First-principles data

hexagonal perovskite Ba3Ir2NiO9 | r2SCAN+U | mean Bader charge (Ba): 1.62 e | mean Bader charge (Ni): 1.43 e | mean Bader charge (Ir): 1.91 e | mean Bader charge (O): -1.12 e
CdO6PtU (space group #163) | r²SCAN | mean Bader charge (Cd): 1.44 e | mean Bader charge (Pt): 1.60 e | mean Bader charge (U): 2.96 e | mean Bader charge (O): -1.00 e
Ag2Al2Au5 (space group #12) | r²SCAN | mean Bader charge (Ag): 0.13 e | mean Bader charge (Au): -0.80 e | mean Bader charge (Al): 1.86 e
MnSe5Ta2 (space group #63) | r2SCAN+rVV10 | mean Bader charge (Mn): 0.92 e | mean Bader charge (Ta): 1.69 e | mean Bader charge (Se): -0.86 e
Cs2NaNiBr6 (space group P-3m1) | r2SCAN+U+rVV10 | mean Bader charge (Cs): 0.85 e | mean Bader charge (Na): 0.86 e | mean Bader charge (Ni): 0.99 e | mean Bader charge (Br): -0.59 e
Al2GaGe2RuSc3 (space group #38) | r²SCAN | mean Bader charge (Sc): 1.54 e | mean Bader charge (Ru): -3.15 e | mean Bader charge (Ga): -0.20 e | mean Bader charge (Al): 1.47 e | mean Bader charge (Ge): -2.11 e
Fe2Rh3 (space group #164) | r²SCAN | mean Bader charge (Fe): 0.57 e | mean Bader charge (Rh): -0.38 e
HfIrPd2 (space group P4/mmm) | r²SCAN | mean Bader charge (Hf): 1.86 e | mean Bader charge (Ir): -0.90 e | mean Bader charge (Pd): -0.48 e
Ge2Zr3 (space group #127) | r²SCAN | mean Bader charge (Zr): 1.10 e | mean Bader charge (Ge): -1.65 e
PtRh4SnZn2 (space group #123) | r²SCAN | mean Bader charge (Rh): -0.36 e | mean Bader charge (Pt): -0.39 e | mean Bader charge (Zn): 0.51 e | mean Bader charge (Sn): 0.82 e
Fe4Hf5In (space group #123) | r²SCAN | mean Bader charge (Hf): 1.19 e | mean Bader charge (Fe): -1.28 e | mean Bader charge (In): -0.86 e
Ca2Ni3RhSi4 (space group #115) | r²SCAN | mean Bader charge (Ca): 1.37 e | mean Bader charge (Ni): -0.71 e | mean Bader charge (Rh): -1.17 e | mean Bader charge (Si): 0.14 e